Formula  Case  Method  Binding energy of occupied level 1, counted from the highest, with levels of like energy grouped [eV]
gaseous InF3(OMe2)  name: (dimethyl ether)trifluoroindium  G0W0@ωB97X-D3(BJ)//ωB97X-D3(BJ)  12.5